TiGaSi (Cmcm), +2.4% biaxial strain in the (001) plane, other dimensions held | PBEsol (remark: without LO-TO splitting) | top zone-centre optical mode 380 cm⁻¹
PbGe (C2/m), at 2 GPa | PET-MAD-S 1.6 (machine-learned potential) | mean atomic volume 30.6 Å3/atom
MgZn3S3Se (Amm2) | PBEsol | mean atomic volume 20.8 Å3/atom
ScAsO4 (I4_1/a) | mBEEF | hole conductivity effective mass (directional harmonic mean) 1.803 mₑ
Ag2GaBTe3Se (P1) | PBEsol+D3 | mean atomic volume 24.7 Å3/atom
Ge2Si2C (R3m), -1.2% biaxial strain in the (0001) plane | HSE06 | mean atomic volume 16.5 Å3/atom
Sr2Au (Cmce) | PBEsol | ΔEf -0.47 eV atom⁻¹
ordered Mg1.75Zn0.25Sn (P-43m) | LDA | density of states within about 0.4 eV of the Fermi energy 0.140 states/eV per atom